Computed values

* Ta substituting for Al at the Σ3 (111)[1-10] symmetric tilt grain boundary in CsCl-type NiAl, 1.76 solute atoms per nm²: PBEsol + Landauer transport (remark: the same calculation in r2SCAN missed its lab check on pure metals' clean boundaries; may not be converged) specific resistance added to the clean boundary's 0.547 fΩ m², specific resistance 1.23 fΩ m², mean electron reflection probability 57.1 %, Landauer conductance per area 0.4655 ×10¹⁵ S/m²
* Mn on the Sc site at the Σ3 (112)[1$\bar{1}$0] symmetric tilt GB in L1_2 Al$_{3}$Sc, with 0.61 solute atoms per square nanometre: LDA + Landauer transport (remark: the same calculation in r2SCAN missed its lab check on pure metals' clean boundaries; what a magnetic solute adds depends strongly on the functional; may not be converged) specific resistance added to the clean boundary's 0.12 fΩ m², specific resistance 1.86 fΩ m², mean electron reflection probability 51.1 %, Landauer conductance per area 0.2751 ×10¹⁵ S/m²
* Ta at the Σ9 (111)/(-1-15)[1-10] asymmetric tilt grain boundary in fcc Cu, substituted for Cu, areal solute concentration 3.01 atoms/nm²: PBEsol + Landauer transport (remark: the same calculation in r2SCAN missed its lab check on pure metals' clean boundaries; a lower structure may exist; the solute changed the boundary's structure; may not be converged) specific resistance added to the clean boundary's 0.301 fΩ m², specific resistance 0.445 fΩ m², mean electron reflection probability (incident from the (111) grain) 32.8 %, mean electron reflection probability (incident from the (-1-15) grain) 33.9 %, Landauer conductance per area 0.7495 ×10¹⁵ S/m²
* Cu impurity at the fcc Ir Σ9 (114)[1$\bar{1}$0] symmetric tilt GB, substituted for Ir, areal solute concentration 3.19 atoms/nm²: PBEsol + Landauer transport (remark: the same calculation in r2SCAN missed its lab check on pure metals' clean boundaries; a lower structure may exist; may not be converged) specific resistance added to the clean boundary's 0.045 fΩ m², specific resistance 0.588 fΩ m², mean electron reflection probability 54.8 %, Landauer conductance per area 0.9326 ×10¹⁵ S/m²
* Mo_Si substitutional defect at the (011) twin boundary of MnP-type NiSi, with 3.01 solute atoms per square nanometre: PBEsol + Landauer transport (remark: the same calculation in r2SCAN missed its lab check on pure metals' clean boundaries; the solute hardly binds there; the solute's site lies off the boundary plane; the solute changed the boundary's structure; may not be converged) specific resistance added to the clean boundary's 0.6 fΩ m², specific resistance 2.38 fΩ m², mean electron reflection probability 57.6 %, Landauer conductance per area 0.2420 ×10¹⁵ S/m²
* silver at a Σ5 (001) twist grain boundary in face-centered cubic rhodium, substituted for Rh, areal solute concentration 1.38 atoms/nm²: r²SCAN + Landauer transport (remark: this method missed its lab check on pure metals' clean boundaries; may not be converged) specific resistance added to the clean boundary's 0.041 fΩ m², specific resistance 0.439 fΩ m², mean electron reflection probability 51.1 %, Landauer conductance per area 1.164 ×10¹⁵ S/m²
* hcp Ru (11$\bar{2}$1)[1$\bar{1}$00] symmetrical tilt grain boundary containing Ni, substituted for Ru, areal solute concentration 1.19 atoms/nm²: PBEsol + Landauer transport (remark: the same calculation in r2SCAN missed its lab check on pure metals' clean boundaries; may not be converged) specific resistance added to the clean boundary's 0.040 fΩ m², specific resistance 0.438 fΩ m², mean electron reflection probability 40.6 %, Landauer conductance per area 0.9271 ×10¹⁵ S/m²
* Ta substituting for Si at the (131) twin boundary in C54 TiSi2, 1.37 solute atoms per nm², with a the shortest axis and c the longest: PBEsol + Landauer transport (remark: the same calculation in r2SCAN missed its lab check on pure metals' clean boundaries; may not be converged) specific resistance added to the clean boundary's 0 fΩ m², specific resistance 1.92 fΩ m², mean electron reflection probability 54.4 %, Landauer conductance per area 0.2840 ×10¹⁵ S/m²
* Si at the Σ3 (112)[1$\bar{1}$0] CTB in BCC W, substituted for W, areal solute concentration 2.71 atoms/nm²: r²SCAN + Landauer transport (remark: this method missed its lab check on pure metals' clean boundaries; may not be converged) specific resistance added to the clean boundary's 0.509 fΩ m², specific resistance 1.50 fΩ m², mean electron reflection probability 55.7 %, Landauer conductance per area 0.3705 ×10¹⁵ S/m²
* Cu at the Σ11 (113)[1$\bar{1}$0] symmetric tilt grain boundary in fcc Al, substituted for Al, areal solute concentration 2.52 atoms/nm²: r²SCAN + Landauer transport (remark: this method missed its lab check on pure metals' clean boundaries; may not be converged) specific resistance added to the clean boundary's 0.048 fΩ m², specific resistance 0.394 fΩ m², mean electron reflection probability 36.2 %, Landauer conductance per area 0.9176 ×10¹⁵ S/m²
* Zn substituting for Ru at the Σ3 (111)[1-10] symmetric tilt grain boundary in CsCl-type RuAl, 6.49 solute atoms per nm²: LAK + Landauer transport (remark: the same calculation in r2SCAN missed its lab check on pure metals' clean boundaries; may not be converged) specific resistance added to the clean boundary's 0.72 fΩ m², specific resistance 2.25 fΩ m², mean electron reflection probability 75.7 %, Landauer conductance per area 0.3368 ×10¹⁵ S/m²
* Ni-for-Co substitution at the Σ5 (310)[001] STGB of fluorite-structured CoSi$_{2}$, with 1.12 solute atoms per square nanometre: LAK + Landauer transport (remark: the same calculation in r2SCAN missed its lab check on pure metals' clean boundaries; a lower structure may exist; may not be converged) specific resistance added to the clean boundary's 0.060 fΩ m², specific resistance 2.53 fΩ m², mean electron reflection probability 66.6 %, Landauer conductance per area 0.2632 ×10¹⁵ S/m²
* Co substituting for Cu at the Σ5 (310)[001] symmetric tilt grain boundary in θ-CuAl2, 2.2 solute atoms per nm²: LAK + Landauer transport (remark: the same calculation in r2SCAN missed its lab check on pure metals' clean boundaries; may include another fault beside the boundary; may not be converged) specific resistance added to the clean boundary's 0.126 fΩ m², specific resistance 0.650 fΩ m², mean electron reflection probability 37.1 %, Landauer conductance per area 0.5707 ×10¹⁵ S/m²